gallium zinc oxide (amorphous, 5 Ga per 1 Zn), Ga atom (bonded to 4 O; 2.84 Å from the defect) at an O vacancy holding one H (charge +1; as H on metal; the missing O was bonded to 2 Ga and 1 Zn; nearest metals Ga at 1.7 Å, Zn at 2.0 Å, Ga at 2.5 Å, Ga at 2.8 Å and Ga at 3.2 Å) by HSE06 on r2SCAN geometries (remark: such values missed their lab check; a learned potential made the glass) => quadrupole coupling C_Q of ⁷¹Ga 25.4 MHz
indium gallium oxide (amorphous, 1 In per 2 Ga), Ga atom (bonded to 4 O at 1.79 to 1.89 Å), undefected host, quenched structure no. 3 by r²SCAN (remark: such values missed their lab check; a learned potential made the glass) => quadrupole coupling C_Q of ⁷¹Ga -16.6 MHz, field-gradient asymmetry η 0.35
indium gallium oxide (amorphous, 1 In per 5 Ga), Ga atom (bonded to 4 O; 3.96 Å from the defect) at an O vacancy (charge 0; the missing O was bonded to 3 Ga; nearest metals Ga at 1.5 Å, Ga at 2.0 Å, Ga at 2.1 Å, In at 3.5 Å and Ga at 3.7 Å) by LAK on r2SCAN geometries (remark: such values missed their lab check; a learned potential made the glass) => quadrupole coupling C_Q of ⁷¹Ga 15.7 MHz
gallium zinc oxide (amorphous, 2 Ga per 1 Zn), Ga atom (bonded to 4 O; 3.57 Å from the defect) at an O vacancy (charge +2; the missing O was bonded to 2 Ga and 1 Zn; nearest metals Zn at 2.6 Å, Zn at 3.0 Å, Ga at 3.1 Å, Ga at 3.2 Å and Ga at 3.6 Å) by r²SCAN (remark: such values missed their lab check; a learned potential made the glass) => quadrupole coupling C_Q of ⁷¹Ga -7.7 MHz, field-gradient asymmetry η 0.64